| Crystal | Symmetry | Functional | Vibrational Helmholtz energy A_vib at 50 K [meV atom⁻¹] | Vibrational Helmholtz energy A_vib at 100 K [meV atom⁻¹] | Vibrational Helmholtz energy A_vib at 200 K [meV atom⁻¹] | Vibrational Helmholtz energy A_vib at 298 K [meV atom⁻¹] | Vibrational Helmholtz energy A_vib at 600 K [meV atom⁻¹] | Vibrational Helmholtz energy A_vib at 1000 K [meV atom⁻¹] |
|---|---|---|---|---|---|---|---|---|
| cobalt manganese selenide Co3MnSe4 | P-43m | r²SCAN | 30 | 26 | 6 | -25 | -162 | -403 |
| samarium chromium sulfide SmCrS3 | Pnma | r²SCAN | 41 | 38 | 24 | 1 | -113 | -323 |